Simulation summary

Calculations on an O atom (bonded to 3 Ga; 2.23 Å from the defect) at an O vacancy holding one H (charge +1; as H on metal; the missing O was bonded to 3 Ga; nearest metals Ga at 1.9 Å, Ga at 2.0 Å, Ga at 2.3 Å, Ga at 3.4 Å and Ga at 3.4 Å) in amorphous Ga-Zn mixed oxide with a molar Ga-to-Zn ratio of 5:1 with LAK on r²SCAN geometries (remark: such values missed their lab check; a learned potential made the glass) yield a ¹⁷O NMR quadrupolar coupling parameter C_Q of 4.78 MHz.
Calculations on the complex formed by tantalum incorporated on the zirconium sublattice and lanthanum incorporated on the zirconium sublattice in monoclinic zirconium oxide in No. 14 (charge -1, spin 1/2, about C1 symmetry, nucleus: Zr with 7 O at 2.05 to 2.27 Å, 3.41 Å from the atom with the most spin) with PBEsol on HSE06 geometries (remark: hardly checked against measurements for such a metal; the isotropic part is numerically unsure by about 3 MHz; the isotropic part lacks core polarization) yield an a_iso(⁹¹Zr) of -13.6 MHz.
With RPBE, we obtain for a nickel adatom on aluminum (100) (remark: the same calculation in r2SCAN+rVV10 missed its lab check on metal adatoms; the adatom is metastable, as it's lower once it enters or rearranges the surface) an adsorption energy relative to the free atom (negative = bound) of -4.840 eV.
Calculations on Ca on Ga's site next to Mg on Ga's site in wurtzite GaN in P63mc (charge 0, spin 1, about C1 symmetry, nucleus: Mg with 4 N at 2.00 to 2.09 Å, part of the defect, 2.09 Å from the atom with the most spin) with PBEsol on HSE06 geometries yield an e²qQ/h for ²⁵Mg of 8.84 MHz and a Voronoi spin population of the atom of 0.003 electrons.
Calculations on Sc_Al defect near the interface between amorphous Al2O3 and the amorphous InGa3Zn2O8 beneath it (5-coordinated site (all O) in amorphous InGa3Zn2O8, 0.1 Å away from interface 1) with DFT-HSE06 (remark: one site in one model; shallow levels aren't counted) yield an only stable charge state within the gap of amorphous InGa3Zn2O8 of 0.00 e.
With LC-ωPBE-D3(BJ)/SMD//B3LYP-D4 with no outer waters, we obtain for the reduction half-reaction of [GeF(OH)5]²⁻ in aqueous solution, [GeF(OH)5]²⁻ + 2 H⁺ + 2 e⁻ → [GeOF(OH)]²⁻ + 3 H2O (remark: the same calculation in ωB97M-V/SMD missed its lab check; the method's mean absolute error on like measurements is 0.44 V) a standard reduction potential E° versus the standard hydrogen electrode of -0.46 V.
With r²SCAN with semicore states, we obtain for a Ga atom (bonded to 5 O at 1.87 to 2.15 Å) in amorphous Ga-Zn mixed oxide with a molar Ga-to-Zn ratio of 1:2 (defect-free, melt-quenched sample 5) (remark: such values missed their lab check; a learned potential made the glass) a ⁷¹Ga quadrupole coupling constant (C_Q) of 16.1 MHz.
With B2GP-PLYP-D3(BJ)//ωB97X-D3(BJ), we obtain for the gas-phase ion-pair formation e⁻ + Cu(hfac)2 → Cu(hfac)⁺ + hfac⁻ + e⁻ (hfac: hexafluoroacetylacetonato) (remark: not checked against measurements) a reaction threshold energy from thermochemistry at 0 K of 8.26 eV.
Calculations on silicon dioxide in No. 136 (rutile-type structure, uniaxial tension along [110], other stresses relaxed) with DFT-r2SCAN (remark: past the first instability in r2SCAN) yield a volumetric strain at a tensile strain of 20% of 19.8 %.
With ωB97M-V//ωB97X-D3(BJ), we obtain for the complex of Ga(CH3)F2 with In(CH3)2F formed when GaF3 and In(CH3)3 exchange ligands in the gas phase (multiplicity: singlet) (remark: not checked against measurements) an enthalpy minus the summed enthalpies of the isolated reactants, all at 298 K of -258.8 kJ mol⁻¹.
With r²SCAN-D4/SMD//B3LYP-D4, we obtain for Si nitride Si-N scission by HF (Si(NH2)2(OH)-NHSiH3 cluster, aqueous phase) (4 added explicit waters, c(etchant) = 1 mol/L, along the associative path) (remark: this method missed its lab check) a reactant-complex free energy at 25 °C, referenced to the free reactants of -9.5 kJ mol⁻¹, a ΔG of TS1 for Si-F bond formation at 25 °C with respect to the separate reactants of 4.7 kJ mol⁻¹, a free energy of intermediate 1 (adduct) at 25 °C with respect to the separated reactants of -49.3 kJ mol⁻¹, a relative Gibbs energy of TS2 (hydrogen transfer, 25 °C, separated reactants as zero) of -4.7 kJ mol⁻¹, a free energy of intermediate 2 (an adduct) with respect to the isolated reactants at 25 °C of -5.8 kJ mol⁻¹ and a ΔG‡ of TS3 (step with 2 H transfers) with respect to the separated reactants at 25 °C of -3.9 kJ mol⁻¹.
Calculations on interstitial H near the interface of SiO2 on GaN(1-100) (1.3 Å into the GaN from interface 2, bonded to 1 N at charge +1, bonded to 3 Ga at charge -1, Fermi level at the VBM of GaN, against H2 molecules) with HISS (remark: one site in one model; the H stays a proton, with its electrons on the stack's own atoms; not checked against measurements) yield a defect formation energy in charge state 0 of 2.09 eV.